Calculated properties

When Rb$_{2}$CePaTe$_{4}$ (P2/m) is calculated with r2SCAN+rVV10, the ΔH$_{f}$ is -1.4 eV atom⁻¹.
We ran r2SCAN on TiV2Ir5 (Pbam) and found that its ΔH$_{f}$ is -0.6 eV atom⁻¹.